First-principles data

| compound | symmetry | functional | formation energy [eV/atom] |
|---|---|---|---|
| P1 S5 W1 | #15 | PBEsol | -0.26 |
| Be1 Cd2 Hg1 Mg2 S6 | #6 | r2SCAN | -1.00 |